Within GGA-PBEsol, Ba2Sr7 in P-3m1 is found to have a DOS near EF (about ±0.4 eV) of 1.360 states/eV per atom.
Bi replacing Nb in A15 Nb3Al in Pm-3n, no. 223 (on 1 of 24 sublattice sites) was studied in DFT-LDA, where its DOS near EF (about ±0.4 eV) equals 1.034 states/eV per atom.
LaRuPd2Al4 in R-3m, no. 166 was studied in GGA-PBEsol, where its DOS near EF (about ±0.4 eV) equals 0.423 states/eV per atom.
Ag substituting for Au in Au2Cu3 in P4/m (1 in 12) was studied in HSE, where its DOS near EF (about ±0.4 eV) equals 0.224 states/eV per atom.
Nb replacing Zr (site 3 of 3) in Zr5Ti3N8 in P4/mmm, no. 123 (doped with 5% niobium) was studied in GGA-PBEsol, where its DOS near EF (about ±0.4 eV) equals 0.384 states/eV per atom.
Within r²SCAN, Sb replacing Sn in Ba2Ir2BSn2 in C2/m, no. 12 (on 1 of 8 sublattice sites) is found to have a DOS near EF (about ±0.4 eV) of 0.391 states/eV per atom.
AuInSn in C2/m, no. 12 was studied in r²SCAN+SOC, where its DOS near EF (about ±0.4 eV) equals 0.420 states/eV per atom.
Within HSE, Ir substituting for Pt (site 1 of 5) in WPt14Pd in P4/mmm (1 in 28) is found to have a DOS near EF (about ±0.4 eV) of 0.881 states/eV per atom.